DFT results

TiTa2SnSe8 [P2/m] was studied in r2SCAN+rVV10, where its density of states within about 0.4 eV of the Fermi level equals 0.370 states/eV per atom.
Within DFT-r2SCAN, V2Ru3Ir3 [R-3m] is found to have a lattice constant a of 5.357 Å, a lattice constant c of 13.16 Å, a density of 14.96 g/cm³, a mean distance to the nearest neighbour of 2.679 Å, a shortest distance from Ru to its first shell of neighbours of 2.679 Å and a longest distance from Ru to its first shell of neighbours of 2.683 Å.
Within rVV10, CH3F2NOS [P-1] is found to have a calculated smallest direct gap of 4.479 eV.
Within r2SCAN+rVV10, MgZrRuRh [F-43m, #216] is found to have a calculated band gap of 0.0 eV.